FeVTi$_{2}$ (P4/mmm, #123), (110) slab, film 8.3 angstroms in thickness | HSE06 | theoretical band gap E$_{g}$: 0.00 eV
Ba3In4Ge2 (C2/m), (010) surface, 9.5 Å film | HISS | theoretical band gap E$_{g}$: 0.00 eV
ZnSc$_{4}$ (I4/mmm, #139), (101) slab, film 12.7 angstroms in thickness | GAM | theoretical band gap E$_{g}$: 0.00 eV
MnAl (Pmma), (100) surface, 21.3 Å film | HSE06 | theoretical band gap E$_{g}$: 0.00 eV
BaCaZn, (110) film, about 11 Å thick | HISS | theoretical band gap E$_{g}$: 0.00 eV
ordered Zr$_{1.5}$Ti$_{0.5}$MoN$_{3}$ (C2/m, #12), (100) slab, film 15.5 angstroms in thickness | HSE03 | theoretical band gap E$_{g}$: 0.00 eV
Fe$_{2}$GdB$_{2}$ (I4/mmm, #139), (100) slab, film 7.2 angstroms in thickness | HISS | theoretical band gap E$_{g}$: 0.00 eV
ZnBr$_{2}$ (I$\bar{4}$2d, #122), (110) slab, film 8.2 angstroms in thickness | HSE12 | theoretical band gap E$_{g}$: 4.91 eV
ordered Ti$_{4}$Al$_{0.5}$Ga$_{2.5}$ (C2/m, #12) | HSE06 | theoretical band gap E$_{g}$: 0.00 eV
IrV$_{9}$ (C2/m, #12), (010) slab, film 4.2 angstroms in thickness | r2SCAN+rVV10 | theoretical band gap E$_{g}$: 0.00 eV
InGaAsSb (P2221), (110) surface, 13.0 Å film | HSE12+SOC | theoretical band gap E$_{g}$: 1.22 eV
HgKSe (C2/m, #12), (001) slab, film 14.5 angstroms in thickness | HSE06@PBE | theoretical band gap E$_{g}$: 1.39 eV